{"formula": "MnSrCs2Br6", "sg": "P-3m1, #164", "case": "(10-10) face, 20.0 Å film", "xc": "PET-OMat-S (machine-learned potential)", "specific surface energy [J/m^2]": 0.05}
{"formula": "NiZn13", "sg": "C2/m", "case": "(110) surface, 12.0 Å film", "xc": "DFT-PBEsol", "specific surface energy [J/m^2]": 1.06}
{"formula": "SrPtAgGa2", "sg": "P4/nmm", "case": "(100) surface, 4.4 Å film", "xc": "r2SCAN+SOC", "remark": "doubtful: it includes the strain energy of another functional's geometry", "specific surface energy [J/m^2]": 0.94}
{"formula": "Sn2Rh2Sr", "sg": "P4/nmm, #129", "case": "(100) face, 9.0 Å film", "xc": "optB88-vdW", "remark": "doubtful: it includes the strain energy of another functional's geometry", "specific surface energy [J/m^2]": 0.92}
{"formula": "SnRh2Y", "sg": "P63/mmc, #194", "case": "(10-10) face, 3.8 Å film", "xc": "hybrid DFT (HSE06)", "remark": "doubtful: it includes the strain energy of another functional's geometry", "specific surface energy [J/m^2]": 1.71}
{"formula": "Cs2Tl3Cl5", "sg": "C2/m", "case": "(100) surface, 6.7 Å film", "xc": "DFT (r2SCAN)", "specific surface energy [J/m^2]": 0.21}
{"formula": "In2MgSr3", "sg": "P4/mmm, #123", "case": "(110) face, 8.6 Å film", "xc": "DFT-PBEsol", "specific surface energy [J/m^2]": 0.60}
{"formula": "Zn2CdSTe2", "sg": "P3m1, #156", "case": "(11-20) face, 8.5 Å film", "xc": "r2SCAN+SOC", "remark": "doubtful: it includes the strain energy of another functional's geometry", "specific surface energy [J/m^2]": 0.33}
{"formula": "ordered In0.8Ga0.2P", "sg": "I-4, #82", "case": "(100) face, 13.7 Å film", "xc": "PET-MAD-S 1.6+D3(BJ) (machine-learned potential)", "specific surface energy [J/m^2]": 1.23}
{"formula": "ordered Rb0.5K0.5N2", "sg": "C2/m, #12", "case": "(010) face, 4.4 Å film", "xc": "DFT (LDA)", "remark": "doubtful: it includes the strain energy of another functional's geometry", "specific surface energy [J/m^2]": 0.38}
{"formula": "ordered InP0.5As0.5", "sg": "P-6m2, #187", "case": "(11-20) face, 3.9 Å film", "xc": "DFT (r2SCAN)", "specific surface energy [J/m^2]": 0.30}
{"formula": "Pt3HfMg2", "sg": "P-3m1, #164", "case": "(10-10) face, 3.9 Å film", "xc": "mBEEF", "remark": "doubtful: it includes the strain energy of another functional's geometry", "specific surface energy [J/m^2]": 1.59}
{"formula": "Sc5Sb4S", "sg": "I4/mmm, #139", "case": "(100) face, 4.0 Å film", "xc": "PET-MAD-S 1.6 (machine-learned potential)", "specific surface energy [J/m^2]": 0.86}
{"formula": "SnIn4Te5", "sg": "I4/mmm, #139", "case": "(100) face, 4.4 Å film", "xc": "DFT (r2SCAN)", "specific surface energy [J/m^2]": 0.16}
{"formula": "Ga2Zn3Ag2", "sg": "C2/m, #12", "case": "(001) face, 13.0 Å film", "xc": "PET-OMAD-S (machine-learned potential)", "specific surface energy [J/m^2]": 0.80}
{"formula": "chalcopyrite SnCdSb2", "case": "(110) face, 18.4 Å film", "xc": "DFT (r2SCAN)", "specific surface energy [J/m^2]": 0.47}